First-principles data

## Ru-Rh-In compound RuRh2In3 (I4/mmm, no. 139), (001) plane strained biaxially by +1.5%
DFT-r2SCAN results
perpendicular strain ε_⊥ along the (001) normal: -1.441 %

## terbium manganese antimonide (TbMnSb2) (P4/nmm, no. 129), (001) plane strained biaxially by -1.2%
DFT-PBEsol results
perpendicular strain ε_⊥ along the (001) normal: 1.133 %

## Mn3Fe3PtCo (P4mm), +1.5% biaxial strain in the (001) plane
DFT-PBEsol results
remark: doubtful
perpendicular strain ε_⊥ along the (001) normal: -1.270 %

## Fe-Pt-Zn compound FePt2Zn (P4/mmm, no. 123), (001) plane strained biaxially by -1.2%
DFT-PBEsol results
perpendicular strain ε_⊥ along the (001) normal: 1.535 %

## scandium chromium germanide (ScCr2Ge2) (I4/mmm, no. 139), (001) plane strained biaxially by -0.5%
DFT-r2SCAN results
perpendicular strain ε_⊥ along the (001) normal: 0.325 %

## magnesium manganese selenide (MgMnSe2) (P-4m2, no. 115), (001) plane strained biaxially by +1%
DFT-PBEsol results
perpendicular strain ε_⊥ along the (001) normal: -1.534 %

## NpSi3 (P4/mmm), +1.6% biaxial strain in the (001) plane
DFT-PBEsol results
perpendicular strain ε_⊥ along the (001) normal: -0.729 %

## body-centered tetragonal NbO2 (I41/a, no. 88), (001) plane strained biaxially by -0.5%
DFT-HSE06 results
perpendicular strain ε_⊥ along the (001) normal: 0.474 %

## iron titanium silicide (Fe4TiSi3) (P4/mmm, no. 123), (001) plane strained biaxially by +1%
DFT-r2SCAN results
perpendicular strain ε_⊥ along the (001) normal: -0.541 %

## Pd-Ni-Ag compound Pd9NiAg2 (P4/mmm, no. 123), (001) plane strained biaxially by -3%
DFT-PBEsol results
perpendicular strain ε_⊥ along the (001) normal: 4.220 %

## Sn2HfF8 (C2/m), +1.5% biaxial strain in the (001) plane
rev-vdW-DF2 results
perpendicular strain ε_⊥ along the (001) normal: -2.258 %

## Mn-Fe-Pt-Ni compound Mn4FePtNi4 (P4mm, no. 99), (001) plane strained biaxially by -0.8%
DFT-PBEsol results
perpendicular strain ε_⊥ along the (001) normal: 1.517 %

## Fe2Ca3O5Br2 (I4/mmm, no. 139), (001) plane strained biaxially by -3%
r²SCAN+D3(BJ) results
perpendicular strain ε_⊥ along the (001) normal: 3.201 %

## Sc-Ir-In compound Sc5IrIn4 (P4/mmm, no. 123), (001) plane strained biaxially by -1%
DFT-r2SCAN results
perpendicular strain ε_⊥ along the (001) normal: 1.584 %

## tetragonal scheelite NbLuO4, (001) plane strained biaxially by +0.8%
DFT-HSE06 results
perpendicular strain ε_⊥ along the (001) normal: -0.486 %

## strontium indium oxide (Sr3In2O6) (I4/mmm, no. 139), (001) plane strained biaxially by +1.5%
DFT-r2SCAN results
perpendicular strain ε_⊥ along the (001) normal: -0.979 %